First-principles data

Be3HgSe4 (space group P-43m)
functional: TASK
hole mass (harmonic mean over directions): 0.393 m_e

(110) monoclinic Pt2BaSb2 surface (space group C2/m, #12), 4.8 Å film
functional: DFT-PBEsol
density of states within about 0.2 eV of the Fermi level: 0.517 states/eV per atom

(010) monoclinic Y6Sb5Se surface (space group C2/m, #12), 6.4 Å film
functional: DFT-r2SCAN
mean distance to the nearest neighbour: 2.981 Å
distance between the film's outermost nuclei: 4.624 Å
shortest distance between two atoms: 2.863 Å

(11-20) trigonal Cu2Ag3Co surface (space group P3m1, #156), 5.4 Å film
functional: EAM (force field)
surface energy: 1.28 J/m²